GGA-PBEsol run on CaCoMnGe2 [I-4m2] (remark: without LO-TO splitting) finished: highest Γ-point phonon frequency = 302 cm^-1
GGA-PBEsol run on tetragonal Sn₆Ru₄Ca [No. 121] (remark: without LO-TO splitting) finished: highest Γ-point phonon frequency = 266 cm^-1
PET-OMat-S (machine-learned potential) run on tetragonal AgZr₅ [No. 123] (remark: without LO-TO splitting) finished: highest Γ-point phonon frequency = 189 cm^-1
GGA-PBEsol run on monoclinic BaSiSe₃ [No. 12] (remark: without LO-TO splitting) finished: highest Γ-point phonon frequency = 460 cm^-1
GGA-PBEsol run on rhombohedral HfMgAs₂ [No. 166] (remark: without LO-TO splitting) finished: highest Γ-point phonon frequency = 228 cm^-1
PET-OMat-S (machine-learned potential) run on tetragonal Pd₄MnTi₃ [No. 123] (remark: without LO-TO splitting) finished: highest Γ-point phonon frequency = 299 cm^-1
SevenNet-l3i5 (machine-learned potential) run on MnFeHfSi2 [I-4m2] (remark: without LO-TO splitting) finished: highest Γ-point phonon frequency = 456 cm^-1
PET-MAD-S 1.6 (machine-learned potential) run on rhombohedral SrBaF₂ [No. 166] (remark: without LO-TO splitting) finished: highest Γ-point phonon frequency = 282 cm^-1